[PBEsol on HSE06 geometries] corundum (alumina), platinum interstitial, charge +1, spin 1/2, about C1 symmetry, nucleus: Al with 6 O at 1.84 to 2.01 Å, 4.0 Å from the atom with the most spin (remark: the isotropic part lacks core polarization): isotropic ²⁷Al hyperfine coupling a = 17.0 MHz, axial ²⁷Al hyperfine coupling b (A∥ = a + 2b) = 1.57 MHz
[r2SCAN+rVV10//rev-vdW-DF2] AlCl2I* → AlClI* + Cl* step on the (101) face of Al/Cu-terminated θ-CuAl2 (remark: the same calculation in rev-vdW-DF2 missed its lab check): activation barrier from the adsorbed reactant = 0.08 eV, energy of the transition state relative to the gas-phase reactant = -1.83 eV
[HSE06 ΔSCF on r2SCAN+rVV10 geometries] hydroxylated monoclinic ZrO2 (-111) facet with 4.5 μ-OH groups per nm², I atom (bonded to C, and to Zr of the surface) of intact adsorbed EtI, adsorbed at a surface density of 0.75 × 10¹⁴ per cm² (remark: its lab check passed, but had no case like this): core-level I 3d5/2 binding energy (from the vacuum level of the adsorbate-free surface, calibrated to one measured line) = 625.74 eV
[B3LYP-D4/C-PCM] first transition state in the aqueous cleavage of the Si-O bond of SiF-O at a corner of the cube Si8O12, whose other corners bear H (a cluster model of SiO2) by water (helped by H3PO4), 3 further explicit waters, etchant at 1 mol/L, associative path; at this point: Si-O forms and H transfer: Si-O distance (bond to the leaving group) = 1.660 Å, magnitude of the imaginary frequency = 525 cm-1, Si-O distance (forming bond) = 1.849 Å, angle between the forming bond and the bond to the leaving group = 86 degrees
[DFT-r2SCAN] amorphous In-Ga-Zn-O (In:Ga:Zn = 3:2:1), O atom (bonded to 1 In, 1 Ga and 1 Zn; 3.42 Å from the defect) at interstitial H (charge -1; as H on metal; nearest metals Zn at 1.8 Å, In at 1.9 Å, Ga at 2.6 Å, Ga at 3.0 Å and In at 3.0 Å) (remark: not checked against measurements; a learned potential made the glass; usually not the lowest form at this charge; without the cell's charged background, about 0.2 eV higher per unit of positive charge; with the core hole its sign may differ): initial-state O 1s binding-energy shift (relative to its element's mean in the defect-free film) = -0.11 eV, initial-state O 1s binding-energy shift (relative to the same atom without the defect) = 0.09 eV
[HSE06 on r2SCAN geometries] amorphous In-Ga-Zn-O (In:Ga:Zn = 1:1:2), O atom (bonded to 2 In and 2 Zn; to 2 In and 1 Zn without the defect; 2.56 Å from the defect) at an O vacancy holding one H (charge -1; as H on metal; the missing O was bonded to 2 In and 2 Zn; nearest metals Zn at 1.7 Å, Zn at 2.0 Å, In at 2.1 Å, In at 2.1 Å and In at 3.1 Å) (remark: such values missed their lab check; a learned potential made the glass; it may ionize in a larger cell; metals trap two of the electrons, and in HSE06 such forms are almost never as stable as charge +1): quadrupole coupling C_Q of ¹⁷O = -2.03 MHz
[PBEsol ΔSCF on r2SCAN+rVV10 geometries] bare a-InGaZnO4, C atom (bonded to 3 H and N; one of 6 alike) of intact adsorbed ZrCp(NMe2)3, adsorbed at a surface density of 0.86 × 10¹⁴ per cm² (remark: not checked against measurements; one small patch, and a learned potential made the glass; at best metastable, as a reacted form is lower): core-level C 1s binding-energy shift (relative to C bonded to 3 H and N in gaseous ZrCp(NMe2)3) = 0.13 eV
[r2SCAN+rVV10] clean Ir(111), band of the twist of CH2 bonded to C and Ir (mixed with the wag of CH2 bonded to C and Ir; wag of CH2 bonded to two C; one mode per cell) at the reacting site after the step Ru(EtCp)2 → C14H17Ru* + H* (Ru(EtCp)2 dissociates at a C-H bond of an ethyl's CH3), cell area 1.0 nm² (remark: such values missed their lab check in r2SCAN+rVV10; the product may have lower forms): harmonic wavenumber = 1129 cm-1
[r2SCAN-D4/SMD//B3LYP-D4] wet-chemical Si-Ge bond oxidation in SiGe (Si(GeH3)2(OH)-GeH3 cluster) by aqueous H2O2 containing HCl, microsolvated by 3 additional waters, 1 M etchant with its components preassociated, oxidation via a stepwise route (remark: this method missed its lab check; in ωB97M-V/SMD it lies below a neighboring minimum, so is no barrier from that side): Gibbs energy of the first transition state relative to the separated reactants (Si-O forms and H transfer, 25 °C) = 53.6 kJ/mol
[DFT-r2SCAN] hexagonal titanium diboride (TiB2) [P6/mmm, hexagonal], AlB2-type crystal, [10-10] tensile test, cell otherwise free to relax: transverse strain (perpendicular to the load and to [-12-10], at 1% tensile strain) = -0.2 %, transverse strain (perpendicular to the load and to [-12-10], at 2.5% tensile strain) = -0.5 %, transverse strain (perpendicular to the load and to [-12-10], at 5% tensile strain) = -0.9 %, transverse strain (perpendicular to the load and to [-12-10], at 7.5% tensile strain) = -1.4 %, transverse strain (perpendicular to the load and to [-12-10], at 10% tensile strain) = -1.8 %, transverse strain (perpendicular to the load and to [-12-10], at 12.5% tensile strain) = -2.3 %
[r2SCAN+rVV10//rev-vdW-DF2] the reaction 21/2 ScSi(s) + Sc(Me-amd)Cp2(g) → 19/2 ScH2(s) + 2 ScN(s) + 21/2 SiC(s) + 7/2 C(s), Me-amd: N,N'-dimethylacetamidinate (remark: this method missed its lab check, putting depositions too far uphill): electronic reaction energy = -15.17 eV, reaction free energy with each gas at 1 bar (200 °C) = -14.30 eV, reaction free energy with each gas at 1 bar (300 °C) = -13.72 eV, reaction free energy with each gas at 1 bar (400 °C) = -13.15 eV
[PBEsol ΔSCF on r2SCAN geometries] monoclinic HfO2(010) slab contacted on both sides by TiN(001), with a surplus of 7.5 O atoms nm⁻², added C atom (bonded to 1 O at 1.36 Å, 1 N at 1.42 Å and 2 Ti at 2.08 to 2.17 Å; 1.0 Å outside the electrode's outer plane) at C on O's site (1.0 Å outside the electrode's outer plane) in a stack (remark: atoms' shifts narrowly missed their lab check; one small model of the interface; includes a wider rearrangement of the stack; atoms move off their sites; the oxide's binding energies are probably too high): core-level C 1s binding energy (from the Fermi level, calibrated to one measured line) = 285.00 eV
[harmonic transition-state theory on RPBE//rev-vdW-DF2] reaction Si2Cl6* → 2 SiCl3* on Si-terminated NbSi2(10-12) precovered with 5.2 Br per nm², surface cell area 1.53 nm² (remark: the barrier may be too low, as DFT didn't follow the whole path; may be too fast, as any rise to the separated fragments isn't counted): log10 of the reaction probability per collision from the gas (300 °C, if the layer doesn't block it) = -25.9
[PBEsol (partly with r2SCAN force constants) + T-matrix and Boltzmann transport] zinc-blende indium arsenide [F-43m, cubic], substitutional lanthanum impurity at the indium site, charge state 0, defect concentration 1×10²⁰ cm⁻³, T = 300 K, within the RTA (remark: the same calculation in r2SCAN missed its lab check; from a small supercell, whose images affect the defect strongly; the host's gap nearly or wholly closes in this functional): phonon frequency (below which 50% of the heat is carried) = 1.3 THz, phonon mean free path (below which 50% of the heat is carried) = 110 nm
[ωB97M-V/SMD//B3LYP-D4] OH⁻ attack on a SiF3-OSiH3 cluster representing SiO2 with Si–O bond rupture in aqueous medium, +1 explicit H2O, [etchant] = 1 M, associative route (remark: this method missed its lab check; with so few waters the barrier may be far off): Gibbs energy barrier at 25 °C (largest rise from the reactants or any minimum reached first) = 86.1 kJ/mol, log10 of the Eyring rate per bond in s⁻¹ (25 °C, 1 mol/L of etchant) = -2.3
[DFT-r2SCAN] amorphous Ga-Zn mixed oxide with a molar Ga-to-Zn ratio of 5:1, O atom (bonded to 3 Ga; to 2 Ga without the defect; 3.01 Å from the defect) at an O vacancy (charge 0; the missing O was bonded to 3 Ga; nearest metals Ga at 1.3 Å, Ga at 1.4 Å, Ga at 3.0 Å, Ga at 3.2 Å and Ga at 3.5 Å) (remark: such values missed their lab check; a learned potential made the glass; includes a lasting rearrangement of the glass): quadrupole coupling C_Q of ¹⁷O = 6.09 MHz, field-gradient asymmetry η = 0.50
[DFT-HSE06] argutite (germanium dioxide), substitutional molybdenum impurity at the germanium site, charge 0, spin 1, about D2h symmetry, nucleus: Ge with 6 O at 1.88 to 1.90 Å, 3.45 Å from the atom with the most spin, mean of 4 alike: quadrupole coupling eQVzz/h of ⁷³Ge = 14.0 MHz, field-gradient asymmetry η = 0.09, net spin on the atom (in its Voronoi cell) = 0.004 electrons, net s spin on the atom (in its PAW sphere) = 0.003 electrons, net p spin on the atom (in its PAW sphere) = 0.002 electrons, net d spin on the atom (in its PAW sphere) = 0.001 electrons
[DD-r2SCAN] zinc-blende GaAs [F-43m], interstitial Ir, in its lowest form at each charge: relaxation volume (charge -1, Fermi level at the valence band top) = 17.7 Å³, relaxation volume (charge -1, Fermi level at the conduction band bottom) = -0.4 Å³, slope of the formation energy with tensile biaxial strain in the (001) plane (charge -1, Fermi level at the valence band top, minimum over orientations) = -109 meV/%, slope of the formation energy with tensile biaxial strain in the (001) plane (charge -1, Fermi level at the valence band top, maximum over orientations) = -67 meV/%, slope of the formation energy with tensile strain under uniaxial stress along [110] (charge -1, Fermi level at the valence band top, minimum over orientations) = -59 meV/%, slope of the formation energy with tensile strain under uniaxial stress along [110] (charge -1, Fermi level at the valence band top, maximum over orientations) = -33 meV/%
[PBEsol on HSE06 geometries] monoclinic hafnium oxide, substitutional niobium impurity at the hafnium site next to the hydrogen interstitial, charge -1, spin 1/2, about C1 symmetry, nucleus: Nb with 1 H at 1.76 Å and 7 O at 2.08 to 2.32 Å, part of the defect and with the most spin (remark: transition-metal guests' couplings missed their lab check; much of the isotropic part may be the PAW potential's error; the PAW potential put a test molecule's isotropic part far off; the orbital term is left out, and may be large): isotropic ⁹³Nb hyperfine coupling a = -184 MHz
[PBEsol on HSE06 geometries] β-Ga2O3 [C2/m], Ir on Ga's site, charge +2, spin 1, on the Ga site with 6 O at a mean 2.00 Å, about Cs symmetry, nucleus: Ga with 4 O at 1.81 to 1.94 Å, 3.39 Å from the atom with the most spin (remark: the isotropic part lacks core polarization): isotropic ⁶⁹Ga hyperfine coupling a = 11.4 MHz, axial ⁶⁹Ga hyperfine coupling b (A∥ = a + 2b) = 2.07 MHz
[HSE06 on r2SCAN geometries] BeO [P63mc], cleavage on the (0001) plane, wurtzite structure, with a stepped cut in a cell of 5.39 × 5.39 Å at 60° (remark: not checked against measurements; may depend on the slab's thickness; may be of another magnetic state): relaxed work of separation (both faces together, for the lowest structure found in r2SCAN) = 4.30 J/m²
[LAK on r2SCAN geometries] Sc-substituted GaP (F-43m, 3.12% Sc occupancy on the Ga site, 7.7×10²⁰ cm⁻³), neutral dopants in a periodic supercell, undoped r2SCAN lattice parameters, without SOC (remark: the same calculation in HSE06 missed its lab check): calculated change in the band gap on doping (between the host-like band edges) = -0.115 eV
[LAK on r2SCAN geometries] amorphous In-Ga-Zn-O (In:Ga:Zn = 1:4:1), In atom (bonded to 6 O; 3.01 Å from the defect) at interstitial H (charge -1; as a hydroxyl; nearest metals Ga at 2.5 Å, Zn at 2.7 Å, In at 2.7 Å, Ga at 3.0 Å and In at 3.0 Å) (remark: such values missed their lab check, which had only other elements; a learned potential made the glass; it may ionize in a larger cell; metals trap two of the electrons, and in HSE06 such forms are almost never as stable as charge +1; includes a lasting rearrangement of the glass): quadrupole coupling C_Q of ¹¹⁵In = 241 MHz
[r2SCAN+rVV10//rev-vdW-DF2] surface reaction SiH3N(CH3)2_ad → SiH2N(CH3)2_ad + H_ad on Si-terminated TaSi2(10-12) in the presence of 15.7 coadsorbed F per nm², surface cell area 1.53 nm² (remark: the same calculation in rev-vdW-DF2 missed its lab check on clean surfaces' barriers; the surface itself rearranges; the layer rearranges into a lower form than its reference; it may split as it lands; the layer has a lower arrangement that the search missed; the barrier may be too high, as the path starts above the reactants' lowest state; counts from the reactant's rearranged layer; the top may be too high, as its layer is in a higher form than the reactant's; the search may have missed a lower arrangement of the layer; may include a further rebuilding of the surface): activation barrier from the adsorbed reactant = 0.82 eV